* monoclinic HgCu₂SiSe₃S(001) [Cm, No. 8]: r2SCAN surface energy σ 0.30 J m⁻²
* La4Nd4O7S4 [Cm], (11-1) surface: r2SCAN (remark: may be polar) surface energy σ 0.65 J m⁻²
* cubic yttrium nitride YN(331) [F4̄3m, No. 216]: r2SCAN (remark: may be polar) surface energy σ 1.69 J m⁻²
* tetragonal Mg₇Au₂In intermetallic [I4/mmm, No. 139], (100)-oriented surface: r2SCAN surface energy σ 0.84 J m⁻²
* Sc4O5 [I4/m], (130) surface: r2SCAN surface energy σ 1.12 J m⁻²
* rhombohedral tin telluride Sn₃Te₄(0001) [R3̄m, No. 166]: r²SCAN+rVV10 surface energy σ 0.17 J m⁻²
* Ba3Mo2O8 [C2/c], (20-1) surface: r2SCAN surface energy σ 0.53 J m⁻²
* monoclinic Cd₈Mg₈OTe₃Se₁₂(221̄) [C2, No. 5]: r2SCAN surface energy σ 0.41 J m⁻²
* CoSn [P6/mmm], (0001) surface, no spin: RPBE surface energy σ 1.03 J m⁻²
* GeTe3 [P1], (01-1) surface: r²SCAN+rVV10 surface energy σ 0.31 J m⁻²
* Nd2SiI2 [R-3m], (0001) surface: r²SCAN+rVV10 surface energy σ 0.11 J m⁻²
* monoclinic Mg₂Ge₂As₃P(301̄) [C2, No. 5]: r²SCAN+rVV10 surface energy σ 0.83 J m⁻²